HSE06 at r²SCAN's lattice gives Si_Hf–O_i in ordered Hf0.5Zr0.5O2 in Pc, no. 7 (polar orthorhombic phase, Hf and Zr in alternate (001) planes, charge -2, at a 3-fold site of O, C1 symmetry, local vibrational mode: the 3rd highest of 3 found about its light atoms, mostly of atoms other than the defect's O and Si) (remark: its lab check passed, but had no case like this; may lie within the host's longitudinal optical band) a harmonic vibrational frequency of 821 cm-1.

r²SCAN on HSE06 geometries predicts that Hf_Al–Mg_Al in theta-alumina (charge -1, spin 1/2, on the Al site with 6 O at a mean 1.93 Å and the Al site with 6 O at a mean 1.93 Å, about C1 symmetry, nucleus: Al with 6 O at 1.82 to 1.94 Å, 3.04 Å from the atom with the most spin) (remark: the sign means little, as η is near 1) has an e²qQ/h of ²⁷Al of -2.93 MHz.

r²SCAN+rVV10//rev-vdW-DF2 predicts that the reaction Al(acac)(CH3)* → Al(acac)* + CH3* on Rh(100) (acac: acetylacetonate) (remark: the same calculation in rev-vdW-DF2 missed its lab check) has an activation barrier relative to the adsorbed reactant of 0.70 eV.

HSE06 on r²SCAN geometries gives a Ga atom (bonded to 4 O; to 5 O without the defect; 2.77 Å from the defect) at interstitial H (charge -1; as a hydroxyl; nearest metals In at 2.6 Å, Ga at 2.6 Å, In at 2.7 Å, Ga at 2.8 Å and In at 2.8 Å) in amorphous oxide with a metal composition of In:Ga:Zn = 2:3:1 (remark: such values missed their lab check; a learned potential made the glass; metals trap two of the electrons, and in HSE06 such forms are almost never as stable as charge +1; includes a lasting rearrangement of the glass) a ⁷¹Ga quadrupolar coupling constant C_Q of 26.8 MHz.

r²SCAN+rVV10 predicts that the band of the antisymmetric deformation of CH3 bonded to N (the lower in wavenumber of 2 such; 2 modes per cell) at the reacting site before the step NMe2* + H* → HNMe2 (earlier: HNMe2 dissociates at a bond to H) on bare Ru(0001) (1.0 nm² cell) (remark: not checked against measurements) has an IR band intensity per simulation cell (electric field along the surface normal) of 0.0 km/mol.

r²SCAN+rVV10//rev-vdW-DF2 predicts that the surface reaction SiI3(ads) → SiI2(ads) + I(ads) on C49-TiSi2(021) with Si termination (lattice parameters a < c < b) (remark: the same calculation in rev-vdW-DF2 missed its lab check; the surface itself rearranges; an adsorbate has partly split; DFT didn't follow the whole path; the saddle is mainly another motion than the bond's breaking) has an activation barrier relative to the adsorbed reactant of 0.29 eV.

r²SCAN ΔSCF on r²SCAN+rVV10 geometries gives an S atom (in Cl2S, which has no bond to the surface; bonded to 2 Cl) of reacted SOCl2 (split into Cl2S (with no bond to the surface) and O (on Si)) on Si(100)-(2×1), with one OH and one H on each dimer, and every OH on the same side of the row (coverage 0.85 per nm²) (remark: not checked against measurements; the surface is metastable, as it has a lower form; other products may be lower; less sure, as electrons probably drifted into a level that the hole pulls down; a charge-transfer final state, so the main line may lie higher) a ΔBE(S 2p3/2) vs. S bonded to O and 2 Cl in SOCl2(g) of -5.57 eV and a final-state part of the S 2p3/2 XPS binding-energy shift relative to S bonded to O and 2 Cl in isolated SOCl2 of -2.81 eV.

HSE06-D3(BJ) on r²SCAN+rVV10 geometries gives a PtSSe (S-Pt-Se from the bottom) on GaS bilayer with the GaS layer on AbbA and the PtSSe layer on BaC sites (site order bottom to top, uppercase = anion, coherently strained layers) (remark: not checked against measurements) a potential step ΔV (upper minus lower vacuum) of 701.0 mV.

r2SCAN gives Zn2SnO4 (P4122) doped with 3.1×10^21 cm^-3 Al on Zn sites (12.5% substitution) (periodically repeated neutral dopants, site with 6 O neighbors, r2SCAN lattice constants of the pristine host, no SOC) (remark: not checked against measurements) an electron Fermi energy referenced to the conduction band edge of 1.851 eV.

rev-vdW-DF2 predicts that CH3OH_ads on iridium (100) (remark: this method missed its lab check on binding energies) has a Gibbs adsorption energy within the harmonic approximation at 200 °C and 10 Pa of 0.44 eV, a Gibbs adsorption energy within the harmonic approximation at 300 °C and 10 Pa of 0.67 eV and a Gibbs adsorption energy within the harmonic approximation at 400 °C and 10 Pa of 0.90 eV.

HSE06 gives a Co_Mo center in 2H-molybdenum diselenide in P63/mmc, no. 194 a Co–Se nearest-neighbour bond length for charge +1 of 2.39 Å, an off-center displacement of Co (charge state +1) of 0.17 Å, a Co–Se nearest-neighbour bond length for charge 0 of 2.42 Å, an off-center displacement of Co (charge state 0) of 0.07 Å, a Co–Se nearest-neighbour bond length for charge -1 of 2.37 Å and an off-center displacement of Co (charge state -1) of 0.07 Å.

rev-vdW-DF2 predicts that solid Fe2(C4H8S2)(CO)6 (C4H8S2 has SMILES CCC([S-])C[S-]) (crystalline molecular solid, P-1, 4 formula units per primitive unit cell, crystallographic disorder removed in the model) (remark: this method missed its lab check on differences between like compounds; this functional's sublimation energies depend on the pseudopotentials) has a vibrationless sublimation energy Δ_subE at 0 K of 102.1 kJ mol⁻¹, a latent heat of sublimation at 298 K, estimated by subtracting 2RT from the static energy of 97.1 kJ mol⁻¹, a negative of the intermolecular contribution to the lattice energy (−U_inter) of 107.2 kJ mol⁻¹ and a ΔE_relax (isolated molecule, crystal geometry → optimized geometry) of -5.1 kJ mol⁻¹.

PBEsol on HSE06 geometries gives a Br_O center in bixbyite indium oxide (charge state +2, total spin 1/2, approximate point group C1) a combined contribution of all bromine atoms to the net spin magnetisation of 0.23 electrons, a combined contribution of all indium atoms to the net spin magnetisation of 0.01 electrons and a combined contribution of all oxygen atoms to the net spin magnetisation of 0.77 electrons.

r2SCAN gives an O atom (bonded to 3 In and 1 Zn; 3.23 Å from the defect) at an O vacancy with one H 4.4 Å away (charge -1; as H on metal; the missing O was bonded to 3 In; the metals nearest to the vacant site are In at 1.5 Å, In at 2.2 Å, Ga at 2.5 Å, In at 2.7 Å and In at 3.5 Å) in amorphous oxide with a metal composition of In:Ga:Zn = 3:1:2 (remark: such values missed their lab check; a learned potential made the glass; it may ionize in a larger cell; metals trap two of the electrons, and in HSE06 such forms are almost never as stable as charge +1; includes a lasting rearrangement of the glass) a ¹⁷O C_Q of 2.42 MHz and a η (EFG) of 0.81.

HSE06 gives As_N–Li_Ga in wurtzite gallium nitride in P63mc, no. 186 (charge +1, spin 1/2, about C1 symmetry, nucleus: As with 1 N at 2.01 Å, 1 Li at 2.32 Å and 2 Ga at 2.41 to 2.46 Å, part of the defect and with the most spin) (remark: a lower, rearranged state exists) a ⁷⁵As nuclear quadrupole coupling constant of -242 MHz, a quadrupole asymmetry parameter of 0.79, an integrated spin magnetization in the atom's Voronoi volume of 0.405 electrons, a s contribution to the site's PAW-sphere spin magnetisation of 0.017 electrons, a Np↑ − Np↓ in the atom's PAW sphere of 0.232 electrons and a d contribution to the site's PAW-sphere spin magnetisation of 0.004 electrons.

PBEsol on HSE06 geometries gives Mg on Si's site next to Sc on Si's site in 4H-SiC in P63mc (4H polytype, charge 0, spin 3/2, on the hexagonal site of Si and the quasi-cubic site of Si, about Cs symmetry, nucleus: Mg with 4 C at 2.08 to 2.12 Å, part of the defect, 2.08 Å from the atom with the most spin) (remark: the ground state is unsure) a ²⁵Mg nuclear quadrupole coupling constant of -2.12 MHz and an integrated spin magnetization in the atom's Voronoi volume of 0.110 electrons.

HSE06 ΔSCF on r²SCAN geometries gives Sc_Hf–Si_Hf in monoclinic hafnium oxide in P21/c, no. 14 (charge -1, atom: Si with 4 O at 1.63 to 1.72 Å, part of the defect) (remark: such values missed their lab check; the frozen core may make Si's shifts 10 to 20% too large) a Si 2p binding energy minus that of silicon substituting for hafnium in charge state 0 of -0.38 eV.

HSE06 on r²SCAN geometries gives an O atom (bonded to 1 In and 3 Zn at 1.90 to 2.07 Å) in amorphous oxide with a metal composition of In:Ga:Zn = 1:3:6 (pristine, quenched model 7) (remark: such values missed their lab check; a learned potential made the glass) a ¹⁷O C_Q of -1.35 MHz.

r²SCAN+rVV10 gives the reaction GeH3CH3(g) → GeH2CH3* + H* (dissociative adsorption; GeH2CH3 goes to the Ge rest atom and H to the Ge adatom) at an adatom and the nearest rest atom (bare Ge and bare Ge) on clean Ge(111)-2×2 with adatoms (1.66 nm² cell) a ZPE correction to the activation barrier, relative to the adsorbed state of -0.06 eV, a difference in zero-point energy between the transition state and the separated reactants of -0.05 eV, a ZPE correction to the adsorption energy of the unreacted adsorbed state of 0.01 eV and a change in zero-point energy from the separated reactants to the product of 0.01 eV.

HSE06 ΔSCF on r²SCAN+rVV10 geometries predicts that a C atom (in C7H9O2Si; bonded to 3 H and O) of the adsorbed product of the step O-SiPh(OMe)2* + H2O → O-SiPh(OH)(OMe)* + MeOH (earlier: SiPh(OMe)3 binds at O-H and loses OMe as MeOH) on amorphous SiO2 with 4.1 OH groups/nm² (at a coverage of 0.69/nm²) (remark: not checked against measurements; one small patch, and a learned potential made the glass; the surface is metastable, as it has a lower form; the product may have lower forms) has a ΔBE(C 1s) referenced to C with 3 H neighbors and one O neighbor in gaseous SiPh(OMe)3 of 0.34 eV.

r²SCAN+rVV10 predicts that single Zr atom on S-deficient freestanding monolayer 1T-TiS2, one S atom removed from the top surface (in its most strongly bound position) (remark: the atom pulls one of the sheet's from its place; a lower state that displaces an atom of the sheet isn't counted) has a h above the central plane of the sheet of 1.49 Å, a net Bader charge of Zr of 1.78 e, a closest Zr–S distance of 2.31 Å and a closest Zr–Ti distance of 3.02 Å.

r²SCAN on HSE06 geometries predicts that a Pd_Mg center in magnesium oxide (MgO) in Fm-3m, no. 225 (charge 0, spin 1, about Oh symmetry, nucleus: Mg with 6 O at 2.10 to 2.11 Å, 2.98 Å from the atom with the most spin, mean of 12 alike) has a ²⁵Mg nuclear quadrupole coupling constant of 1.40 MHz and an integrated spin magnetization in the atom's Voronoi volume of -0.003 electrons.

HSE06 predicts that N_O–Y_Ge in α-quartz germanium dioxide (Q = 0, S = 1, ~C1) (remark: such values missed their lab check; not corrected for spin contamination; values under 150 MHz may be the supercell's) has a ZFS parameter D (spin-spin only) of 51606 MHz and a magnitude of the zero-field splitting parameter E (spin-spin contribution only) of 80 MHz.

optB86b-vdW gives a bilayer of GaSe-type Ga2SSe (Se-Ga-Ga-S from the bottom) on GaSe in AbbA CbbC stacking (site order bottom to top, uppercase = anion, coherently strained layers) (remark: not checked against measurements) a potential step ΔV (upper minus lower vacuum) of -263.5 mV, a rigid-layer shear (C) mode frequency of 13.9 cm-1 and an ω_LBM (rigid layers) of 25.1 cm-1.